- ordered ScZn0.75Cd0.25Sn [Imm2, no. 44]: DFT (PBEsol) volume 19.9 Å^3/atom
- ordered GaSb0.25As0.75 [Cm, no. 8]: HSE06 hybrid DFT volume 24.4 Å^3/atom
- ordered Mg0.5Hg0.5GeTe2 [P2/m, no. 10]: r2SCAN meta-GGA volume 27.1 Å^3/atom
- IrPt [Pm-3m]: r2SCAN meta-GGA volume 15.1 Å^3/atom
- Ag2SbAlSe4 [I-4, no. 82]: PBEsol+D3(BJ) volume 26.4 Å^3/atom
- Ba2SrAs2 [P-3m1, no. 164]: DFT (PBEsol) volume 35.1 Å^3/atom
- FrRb2Ag3P2 [R-3m, no. 166]: MS0 volume 30.1 Å^3/atom
- Cu2GaTlS4 [I-42m, no. 121]: r2SCAN meta-GGA volume 20.3 Å^3/atom
- Sr2WO5 [C2/c, no. 15]: DFT-LDA volume 14.0 Å^3/atom
- Y3AuZn2 [P4/mmm, no. 123]: HSE06 hybrid DFT volume 23.1 Å^3/atom
- ordered In0.75Ga0.25P0.5Sb0.5 [Cm, no. 8]: PET-OMat-S+D3(BJ) (machine-learned potential) volume 28.6 Å^3/atom
- Cs2NaAsCl6 [Fm-3m, no. 225]: r2SCAN-L volume 28.5 Å^3/atom